- InAl3P4 in P-43m, Mo on Al's site, an ordered alloy: r2SCAN (remark: this charge state isn't settled) molybdenum Bader net charge at a total defect charge of 0 1.01 e, molybdenum Bader net charge at a total defect charge of -1 0.80 e